{"compound": "reaction Mo((CH3)3CN)(NH)* → Mo((CH3)3CN)N* + H* on Mo/N-terminated β-Mo2N(001)", "method": "rev-vdW-DF2", "N-H distance in the transition state (breaking bond) [Å]": 1.52, "magnitude of the transition state's imaginary frequency (rigid slab) [cm-1]": 1322, "net Bader charge on the adsorbate in the transition state [e]": -1.03, "zero-point correction to the forward barrier [eV]": -0.16}